At the HSE06 on r²SCAN geometries level, an O atom (bonded to 3 In; 3.30 Å from the defect) at interstitial H (charge +1; as a hydroxyl; nearest metals Ga at 2.5 Å, Ga at 2.5 Å, In at 2.7 Å, In at 2.7 Å and In at 3.0 Å) in amorphous InGaZnO4 (cooled at 3 K/ps) (remark: such values missed their lab check; a learned potential made the glass) shows a quadrupole coupling C_Q of ¹⁷O of 5.02 MHz.

According to DFT-r2SCAN, an O atom (bonded to 3 Ga; 2.16 Å from the defect) at interstitial H (charge +1; as a hydroxyl; nearest metals Ga at 2.3 Å, Ga at 2.6 Å, Ga at 2.7 Å, Ga at 2.8 Å and Ga at 2.9 Å) in Ga₂O₃ (amorphous) (remark: such values missed their lab check; a learned potential made the glass; includes a lasting rearrangement of the glass) has a quadrupole coupling C_Q of ¹⁷O of 5.14 MHz and a field-gradient asymmetry η of 0.07.

At the DFT-r2SCAN level, an O atom (bonded to 2 In and 2 Zn; 2.91 Å from the defect) at interstitial H (charge -1; as a hydroxyl; nearest metals Zn at 2.3 Å, Zn at 2.3 Å, Ga at 2.5 Å, Ga at 2.8 Å and In at 3.0 Å) in amorphous In-Ga-Zn oxide (In:Ga:Zn = 1:1:2) (remark: such values missed their lab check; a learned potential made the glass; metals trap two of the electrons, and in HSE06 such forms are almost never as stable as charge +1) shows a quadrupole coupling C_Q of ¹⁷O of -1.01 MHz and a field-gradient asymmetry η of 0.63.

At the DFT-r2SCAN level, an O atom (bonded to 4 In; 3.69 Å from the defect) at an O vacancy (charge +2; the missing O was bonded to 3 In; nearest metals In at 1.7 Å, In at 2.3 Å, In at 2.4 Å, In at 3.1 Å and In at 3.3 Å) in amorphous phase of In-Ga-Zn-O with 10:1:1 cation stoichiometry (remark: such values missed their lab check; a learned potential made the glass; includes a lasting rearrangement of the glass; the sign means little, as η is near 1) shows a quadrupole coupling C_Q of ¹⁷O of 2.10 MHz and a field-gradient asymmetry η of 0.95.

At the HSE06 on r²SCAN geometries level, an O atom (bonded to 2 In and 2 Zn at 1.88 to 2.22 Å) in amorphous phase of In-Ga-Zn-O with 3:1:2 cation stoichiometry (undefected host, quenched structure no. 2) (remark: such values missed their lab check; a learned potential made the glass) shows a quadrupole coupling C_Q of ¹⁷O of -3.41 MHz.

At the LAK on r²SCAN geometries level, an O atom (bonded to 1 In, 1 Ga and 2 Zn; 2.98 Å from the defect) at an O vacancy (charge 0; the missing O was bonded to 1 In, 1 Ga and 1 Zn; nearest metals In at 1.9 Å, Zn at 2.0 Å, Ga at 2.0 Å, Zn at 3.2 Å and Zn at 3.3 Å) in amorphous In-Ga-Zn oxide (In:Ga:Zn = 1:1:4) (remark: such values missed their lab check; a learned potential made the glass; it may ionize in a larger cell) shows a quadrupole coupling C_Q of ¹⁷O of 2.07 MHz.

According to HSE06 on r²SCAN geometries, an O atom (bonded to 4 In at 2.09 to 2.24 Å) in amorphous phase of In-Ga-Zn-O with 5:1:3 cation stoichiometry (undefected host, quenched structure no. 2) (remark: such values missed their lab check; a learned potential made the glass) has a quadrupole coupling C_Q of ¹⁷O of 2.13 MHz.

At the LAK on r²SCAN geometries level, an O atom (bonded to 4 Zn; 3.00 Å from the defect) at an O vacancy (charge 0; the missing O was bonded to 4 Zn; nearest metals Zn at 1.5 Å, Zn at 1.8 Å, Zn at 2.0 Å, Zn at 2.4 Å and Zn at 3.2 Å) in amorphous oxide of In and Zn in the atomic ratio 1:5 (remark: such values missed their lab check; a learned potential made the glass) shows a quadrupole coupling C_Q of ¹⁷O of 2.11 MHz.